Simulation summary

AlGaP2(0 1 0) slab [Pmc2_1], 13.4 Å thick; PBE+D3 (remark: doubtful: it includes the strain energy of another functional's geometry); surface energy per unit area: 0.8 J/m2
zabuyelite (Li2CO3) [C2/c], (0 0 1) facet, 11.5 Å thick; PBE; electron affinity χ: 1.0 eV
NbC, (110) film, about 13 Å thick, with V for the outermost Nb; PBEsol; work function Φ: 4.3 eV
Hg4SeTe3 [Pmm2]; r2SCAN (remark: doubtful: it includes the strain energy of another functional's geometry); formation energy: -0.2 eV/atom
Al4Bi2O9 [Pbam], point defect Cd_Bi, 1 out of 4; r2SCAN; substitution energy: 2.5 eV
BiSbSeTe2 [P2/m], 2D slab, 2 layers thick; PBEsol+D3(BJ); calculated min. direct gap: 0.557 eV
Pt2GeSi [Pmma]; r2SCAN; electronic density of states near the Fermi level (within about 0.2 eV): 0.149 states/eV per atom
Al2PAs [P3m1], point defect As_Al^× (next to 1 As and 3 P), 32-site supercell, all Δμ = 0 relative to the elemental phases; SevenNet-l3i5 (machine-learned potential); E_form: 1.8 eV
CoFe2 [Cmmm], (010) surface, 17.6 Å film; LDA; total magnetic moment per atom: 2.2 μ_B/atom
Cr2PAs(1 0 0) slab [Pmn2_1], 9.3 Å thick; PW91 (remark: doubtful: it includes the strain energy of another functional's geometry); surface energy per unit area: 1.8 J/m2
Co2Fe3(0001) slab [R-3m], 12.3 Å thick; PBEsol; electronic density of states near the Fermi level (within about 0.2 eV): 0.841 states/eV per atom; spin polarization near the Fermi level: -61.53 %; highest spin moment of any atom: 2.625 μB
α-quartz SiO2(0001) slab [P3_121], 5.5 Å thick; PBE; surface energy per unit area: 2.2 J/m2 [lab value: SiO2 (quartz, P3121): mean surface energy 0.78 J/m² (powder)]
VNb2ScB4 [Amm2]; MACE-MPA-0 (machine-learned potential); incompressibility: 248 GPa
NiAl [P4/mmm], under -1% of biaxial strain in the (001) plane; PBEsol; electronic density of states near the Fermi level (within about 0.4 eV): 0.439 states/eV per atom
PtNiCuAl3 [P4mm], (110) surface, 4.2 Å film; PBEsol; calculated electronic band gap: 0.0 eV
zinc-blende SiGe [F-43m], (110) surface, 9.9 Å film, hydrogen-capped; PBE0@PBE; electron affinity χ: 2.8 eV